With HSE06+D3(BJ), we obtain for a neutral F interstitial defect (Fᵢ) in orthorhombic ordered ZrW₀.₅Mo₀.₅S₄ (Pmm2) (24-atom cell) (remark: doubtful: the cell, or its vacuum, may be too small for this result) a near-Fermi-level density of states (DOS, window half-width ≈ 0.4 eV) of 0.291 states/eV per atom.
With r2SCAN, we obtain for the (101) face of tetragonal Ta₄VMn₅ (P4/mmm) (5.9 Å film) a surface energy γ of 3.73 J/m².
Calculations on a neutral Li interstitial defect (Liᵢ) in trigonal GeSi₁₁ (P31m) (36-atom cell, Si-rich) with SevenNet-l3i5 (machine-learned potential) yield a ΔE_f of -0.14 eV.
With r2SCAN, we obtain for a neutral Li interstitial in Na5H4F (R-3m) (40-atom cell, from the pure elements) a ΔE_f of 2.54 eV.
Calculations on tetragonal SrMoNiP₂ (I-4m2) with PBEsol+DMFT yield a largest persistent d-electron local moment in the paramagnet of 0.154 μB and a max. d-shell μ_inst of 1.745 μB.
With HSE06, we obtain for the (110) face of cubic MnIrCoAl (F-43m) (6.2 Å film) a near-Fermi-level density of states (DOS, window half-width ≈ 0.2 eV) of 0.260 states/eV per atom, a spin polarization near the Fermi level of 6.74 % and a maximum atom-resolved spin moment of 4.138 μB.
Calculations on monoclinic ordered Na₀.₂₅Li₀.₇₅O (C2/m) with PBEsol (remark: doubtful) yield a hole eff. mass (directional harmonic avg.) of 2.873 mₑ.
Calculations on the (10-10) face of rhombohedral Mg₃ZrCu₄ (R-3m) (6.4 Å film) with HSE06 yield a calculated energy band gap of 0.00 eV.
Calculations on a neutral Sc vacancy (next to 2 In and 10 Sc) in Sc7In (Fm-3m) (32-atom cell) with r2SCAN yield an average displacement of first-nearest-neighbor atoms away from the defect site of -0.022 angstrom and a maximum host-atom displacement of 0.069 angstrom.
With HSE06, we obtain for a neutral La vacancy defect (VLa) (7-fold site) in triclinic La₃InSn₃ (P-1) (28-atom cell, from the pure elements) (remark: doubtful: it includes the strain energy of another functional's geometry) a ΔE_f of 3.11 eV.
With PBEsol, we obtain for As substituting for Si in SrCu3Si2 (P63/mmc) (1 in 12) a substitutional energy of -0.25 eV.
Calculations on Sc substituting for Zn in Cu2ZnSiS4 (Pmn21) (1 in 4) with r2SCAN yield a calculated largest energy gap near the Fermi level of 1.445 eV and a calculated occupied-unoccupied gap of 0.234 eV. Experiment gives undoped Cu2ZnSiS4 (orthorhombic, wurtzite-derived, Pmn21) a band gap of 2.94 eV.
Calculations on the (100) face of tetragonal CaCo₂BP (I4mm) (7.2 Å film) with PBEsol yield a near-Fermi-level density of states (DOS, window half-width ≈ 0.2 eV) of 0.536 states/eV per atom.
Calculations on the (100) face of tetragonal Cu₂GaAsSe₄ (I-42m) (11.4 Å film) with PBEsol yield a surface energy γ of 0.59 J/m².
Calculations on a neutral Ni vacancy (5-fold site) in La2Ni3Zn5 (P-4m2) (30-atom cell) with HSE06 yield a near-Fermi-level density of states (DOS, window half-width ≈ 0.4 eV) of 0.451 states/eV per atom.
Calculations on cubic ZrCo₂Al (Pm-3m) with MACE-MPA-0 (machine-learned potential) yield an arithmetic mean of the Voigt and Reuss shear moduli of 51.72 GPa, an aggregate Young's modulus Y (VRH) of 139.8 GPa, an elastic tensor component C11 of 194.9 GPa, an elastic tensor component C12 of 137.4 GPa, an elastic tensor component C44 of 76.62 GPa and a Poisson's ratio from the Hill-averaged bulk and shear moduli of 0.351.